[PBEsol] RuBr3, sheet: mean distance to the nearest neighbour = 2.476 Å, height between the outermost atoms = 2.821 Å, lattice constant a = 6.261 Å, mean distance from the Ru site to its 6 nearest neighbours = 2.476 Å
[PBEsol] WCu (Cmmm), on the lattice of WAg: mean distance to the nearest neighbour = 2.664 Å, mean distance from the Cu site to its 14 nearest neighbours = 2.945 Å